At the rev-vdW-DF2 level, Ti(CH3C(CH2)CH3)I3 adsorbed on Al-terminated γ-TiAl(110) (remark: this method missed its lab check; some starts fell apart, so it may be short-lived) shows a formation energy (against Ti(s), CH4(g), HI(g) and H2(g)) of -2.44 eV.
At the rev-vdW-DF2//r²SCAN+rVV10 level, MoCl5 adsorbed on a full inhibitor layer of (dimethylamino)trimethylsilane (bound by SiMe3(NMe2) → SiC5H14N* + ½ H2; 1.8 per nm²) on bare Pt(111) (1.67 nm² cell) (remark: not checked against measurements; its electronic state is in doubt; the inhibitors move aside, over an unknown barrier) shows a molecular adsorption energy (negative if bound) of -1.47 eV.